Simulation summary

| Crystal | Space group | Case | Method | Remark | Result | observed |
|---|---|---|---|---|---|---|
| WO$_3$ | P$\bar{4}$2$_1$m | - | GGA-PBEsol | - | E$_{form}$ -2.20 eV per atom | WO3 (monoclinic, P21/c): formation enthalpy = -842.7 kJ/mol (298 K) |
| MoCrSrO$_6$ | Cm | - | GGA-PBEsol | - | E$_{form}$ -2.23 eV per atom | - |
| C$_{52}$H$_{62}$Si$_2$ | P$\bar{1}$ | - | r2SCAN+D3(BJ) | without LO-TO splitting | highest phonon wavenumber at q = 0 (without LO–TO splitting) 3219 cm-1 | - |
| MgC$_2$ | P4$_2$/mnm | under biaxial strain of -0.8% in the (001) plane | PET-OMAD-S (machine-learned potential) | - | volume 12.5 Å^3/atom | - |
| GaBSi$_4$As$_2$ | I$\bar{4}$ | - | LAK | - | calculated band gap 0.54 eV | - |
| Sn$_2$CoSrGe | I4mm | - | GGA-PBEsol | - | C33 120.2 GPa; C44 31.54 GPa; ν$_{VRH}$ 0.299; isotropic aggregate V$_P$ 4.128 km/s; transverse acoustic velocity v$_T$ in polycrystalline form 2.211 km/s; θ$_D$ from elastic constants 262.9 K | - |
| SrCaOsH6 | F-43m | - | MACE-MPA-0 (machine-learned potential) | - | volume 11.6 Å^3/atom | - |
| NiMn$_2$W | P4/mmm | - | MACE-MPA-0 (machine-learned potential) | - | G$_{VRH}$ 95.39 GPa; Hill-averaged Young's modulus 246.2 GPa; C11 277.6 GPa; C12 146.1 GPa; C13 163.2 GPa; C33 262.6 GPa | - |
| B$_5$PAs$_2$Sb$_2$ | I$\bar{4}$m2 | - | GGA-PBEsol | - | volume 14.8 Å^3/atom | - |
| Hf3Zr2VN6 | P3m1 | - | r2SCAN+D3(BJ) | - | volume 11.2 Å^3/atom | - |
| Al$_2$SeSCl$_2$ | Pm | - | HSE06+D3 | - | minimum first-shell distance around S 2.299 angstrom; first-shell S bond distance (max.) 2.314 angstrom | - |
| Hg$_2$Cd$_3$S$_3$Te$_2$ | I$\bar{4}$m2 | uniaxial [001] strain of +2.4% | HSE | - | cell parameter a 4.333 angstrom; lattice parameter c 31.39 angstrom; volumetric mass density 6.142 g/cc; average nearest-neighbor distance ⟨d$_{NN}$⟩ 2.637 angstrom; minimum first-shell distance around Te 2.803 angstrom; first-shell Te bond distance (max.) 2.808 angstrom | - |
| MoV$_2$Se$_6$ | P1 | Cm ordered phase | PET-MAD-S 1.6 (machine-learned potential) | doubtful: it includes the strain energy of another functional's geometry | energy per atom referenced to the C2/m atomic arrangement 13.63 meV atom⁻¹ | - |
| Al$_6$Zn$_2$Fe | P$\bar{6}$2m | under biaxial strain of +1% in the (0001) plane | rMS-RPBEl | - | density of states within about 0.2 eV of the Fermi energy 0.406 states/eV per atom | - |
| CoCuCl$_3$I | P1 | - | SevenNet-l3i5 (machine-learned potential) | without LO-TO splitting | highest phonon wavenumber at q = 0 (without LO–TO splitting) 301 cm-1 | - |
| Nb$_3$TaS$_8$ | Imm2 | pressure: 3 GPa | r2SCAN+D3(BJ) | - | first-shell S bond distance (max.) 2.476 angstrom; volume strain ε$_V$ -5.647 % | - |
| Al$_3$Ga$_4$As$_7$ | R3 | pressure: 6 GPa | r²SCAN | - | effective mass of electrons 0.34 mₑ | - |
| AlGa$_3$TeSe$_3$ | P3m1 | under biaxial strain of +1.5% in the (0001) plane | GLLB-SC | - | calculated direct band gap 0.807 eV | - |
| Co$_3$Ru$_6$Mo | P3m1 | under biaxial strain of +2% in the (10$\bar{1}$0) plane | r²SCAN | - | total magnetic moment per atom 0.57 Bohr magnetons per atom | - |
| Cd$_2$Pd$_2$Ba$_3$ | Immm | lattice parameters set to Ba$_3$Pd$_2$Zn$_2$ values | r²SCAN | - | average nearest-neighbor distance ⟨d$_{NN}$⟩ 3.001 angstrom; average nearest-neighbor distance at the 3-coordinate Cd site 2.783 angstrom | - |
| Al$_7$N$_2$P$_3$As$_2$ | R3m | - | GGA-PBEsol | - | E$_{form}$ -0.50 eV per atom | - |
| C$_6$H$_{14}$N$_8$NiO$_2$ | P2$_1$/c | pressure: 2 GPa | HSE | - | calculated direct band gap 3.028 eV | - |
| PtMo | Pmma | under biaxial strain of +1.5% in the (001) plane | PET-MAD-S 1.6 (machine-learned potential) | - | volume 15.4 Å^3/atom | - |
| MnPt$_3$Fe$_4$ | Pmmm | - | r2SCAN+rVV10 | doubtful: it includes the strain energy of another functional's geometry | E$_{form}$ -0.27 eV per atom | - |